{"formula": "rhombohedral NbNaO3", "sg": "R3c", "xc": "optB86b-vdW", "electron effective mass m* [m₀]": 1.04}
{"formula": "Ba2ZrTiO6", "sg": "P4/mmm", "case": "+2% uniaxial strain along [001]", "xc": "GGA-PBEsol", "remark": "doubtful", "electron effective mass m* [m₀]": 0.67}